Simulation summary

B2GP-PLYP-D3(BJ)//ωB97X-D3(BJ) predicts that the gas-phase dissociative ionization e⁻ + SiFI → SiI⁺ + F + 2 e⁻ (remark: not checked against measurements) has a minimum energy thermochemically required for the reaction at 0 K of 13.23 eV. B2GP-PLYP-D3(BJ)//ωB97X-D3(BJ) predicts that the gas-phase dissociative electron attachment e⁻ + triaz → (CH3)2CHNNNC(CH3)2 + H⁻ (parent molecule: the neutral radical of the 1,3-diisopropyltriazenido ligand) (remark: not checked against measurements) has a minimum energy thermochemically required for the reaction at 0 K of 0.82 eV. r2SCAN-D4//ωB97X-D3(BJ) gives the gas-phase electron-impact dissociative ionization SiH2(CO) + e⁻ → H⁺ + SiH(CO) + 2e⁻ (remark: not checked against measurements) a minimum energy thermochemically required for the reaction at 0 K of 16.44 eV. B2GP-PLYP-D3(BJ)//ωB97X-D3(BJ) predicts that the gas-phase ion-pair formation e⁻ + CoCp → Co⁺ + Cp⁻ + e⁻ (remark: not checked against measurements) has a minimum energy thermochemically required for the reaction at 0 K of 8.57 eV. B2GP-PLYP-D3(BJ)//ωB97X-D3(BJ) gives the gas-phase dissociative ionization e⁻ + Mo(C4H6) → Mo + 1,3-C4H6⁺ + 2 e⁻ (ligand: butadiene) (remark: not checked against measurements; a ground state's spin is unsure) a minimum energy thermochemically required for the reaction at 0 K of 10.22 eV. PBE0-D3(BJ)//ωB97X-D3(BJ) gives the gas-phase ion-pair formation e⁻ + SnMe2(OMe)2 → SnMe(OMe)2⁺ + CH3⁻ + e⁻ (remark: not checked against measurements) a minimum energy thermochemically required for the reaction at 0 K of 9.86 eV. B2GP-PLYP-D3(BJ)//ωB97X-D3(BJ) predicts that the gas-phase dissociative ionization e⁻ + Ir(C5Me5)(cod) → Ir(C5Me5)⁺ + cod + 2 e⁻ (cod: 1,5-cyclooctadiene) (remark: not checked against measurements) has a minimum energy thermochemically required for the reaction at 0 K of 11.19 eV. ωB97M-V//ωB97X-D3(BJ) predicts that the gas-phase dissociative ionization e⁻ + ZrCl3(OCH2CF3) → ZrCl3⁺ + OCH2CF3 + 2 e⁻ (remark: not checked against measurements) has a minimum energy thermochemically required for the reaction at 0 K of 12.84 eV. ωB97M-V//ωB97X-D3(BJ) predicts that the electron-induced dipolar dissociation of gaseous ZrCl4(NH3) into Cl⁻ and ZrCl3(NH3)⁺ (remark: not checked against measurements) has a minimum energy thermochemically required for the reaction at 0 K of 7.42 eV. ωB97M-V//ωB97X-D3(BJ) predicts that the gas-phase dissociative ionization e⁻ + SnEt2Cl → SnEtCl + C2H5⁺ + 2 e⁻ (remark: not checked against measurements) has a minimum energy thermochemically required for the reaction at 0 K of 9.24 eV. ωB97M-V//ωB97X-D3(BJ) predicts that ion-pair dissociation of gaseous MnS into Mn⁺ and S⁻ by electron impact (remark: not checked against measurements) has a minimum energy thermochemically required for the reaction at 0 K of 8.15 eV. ωB97M-V//ωB97X-D3(BJ) gives the gas-phase dissociative electron attachment e⁻ + MnO3Cl → MnO3 + Cl⁻ (remark: not checked against measurements; unsure, as CCSD(T) disagrees; the double hybrid and the other functionals disagree) a minimum energy thermochemically required for the reaction at 0 K of -1.47 eV. r2SCAN-D4//ωB97X-D3(BJ) predicts that the gas-phase dissociative ionization e⁻ + Nb(NtBu)Br2 → Nb(NtBu)Br⁺ + Br + 2 e⁻ (remark: not checked against measurements) has a minimum energy thermochemically required for the reaction at 0 K of 11.09 eV. PBE0-D3(BJ)//ωB97X-D3(BJ) predicts that the gas-phase dissociative ionization e⁻ + AlCpH2 → AlH2 + Cp⁺ + 2 e⁻ (remark: not checked against measurements) has a minimum energy thermochemically required for the reaction at 0 K of 11.58 eV. ωB97M-V//ωB97X-D3(BJ) predicts that the gas-phase dissociative ionization e⁻ + Ni(CO)3(NCMe) → Ni(CO)3⁺ + MeCN + 2 e⁻ (NCMe: acetonitrile) (remark: not checked against measurements; far from the other functionals; the double hybrid and the other functionals disagree) has a minimum energy thermochemically required for the reaction at 0 K of 8.08 eV. ωB97M-V//ωB97X-D3(BJ) predicts that dissociative ionization of gaseous MnI(CO)2 to MnI(CO)⁺ + CO + 2e⁻ by electron impact (remark: not checked against measurements) has a minimum energy thermochemically required for the reaction at 0 K of 7.70 eV. PBE0-D3(BJ)//ωB97X-D3(BJ) gives the gas-phase dissociative ionization e⁻ + YOCl → YCl + O⁺ + 2 e⁻ (remark: not checked against measurements) a minimum energy thermochemically required for the reaction at 0 K of 20.48 eV. B2GP-PLYP-D3(BJ)//ωB97X-D3(BJ) predicts that the gas-phase dissociative electron attachment e⁻ + InOI → InO + I⁻ (remark: not checked against measurements) has a minimum energy thermochemically required for the reaction at 0 K of -0.53 eV. PBE0-D3(BJ)//ωB97X-D3(BJ) predicts that the gas-phase dissociative ionization e⁻ + IrO(OH)2 → Ir(OH)2⁺ + O + 2 e⁻ (remark: not checked against measurements; includes a large, rough spin-orbit shift) has a minimum energy thermochemically required for the reaction at 0 K of 13.42 eV. B2GP-PLYP-D3(BJ)//ωB97X-D3(BJ) gives the gas-phase dissociative electron attachment e⁻ + GaMe2(NiPr2) → GaMe2 + NiPr2⁻ (remark: not checked against measurements) a minimum energy thermochemically required for the reaction at 0 K of 2.70 eV. ωB97M-V//ωB97X-D3(BJ) gives the gas-phase electron-impact dissociative ionization MoF3Cl + e⁻ → Cl⁺ + MoF3 + 2e⁻ (remark: not checked against measurements) a minimum energy thermochemically required for the reaction at 0 K of 16.24 eV. r2SCAN-D4//ωB97X-D3(BJ) gives the gas-phase dissociative ionization e⁻ + Ir(acac)(CO) → Ir(CO)⁺ + acac + 2 e⁻ (acac: acetylacetonato) (remark: not checked against measurements) a minimum energy thermochemically required for the reaction at 0 K of 12.46 eV. B2GP-PLYP-D3(BJ)//ωB97X-D3(BJ) gives the gas-phase dissociative electron attachment e⁻ + guan → (CH3)2NC(N)NCH(CH3)2⁻ + iPr (parent molecule: the neutral radical of the N,N'-diisopropyl-2-dimethylamidoguanidinato ligand) (remark: not checked against measurements) a minimum energy thermochemically required for the reaction at 0 K of 1.06 eV. ωB97M-V//ωB97X-D3(BJ) predicts that the gas-phase ion-pair formation e⁻ + InCl(OiPr) → In(OiPr)⁺ + Cl⁻ + e⁻ (remark: not checked against measurements) has a minimum energy thermochemically required for the reaction at 0 K of 6.66 eV.